r2SCAN+rVV10 gives Ag2Cl5I2 (#12) a nearest neighbours (I–Cl) of 2.42 Å and a nearest neighbours (Ag–Cl) of 2.53 Å.
r2SCAN predicts that O5Tl4W (#87) has a distance to the next valence band of 0.72 eV.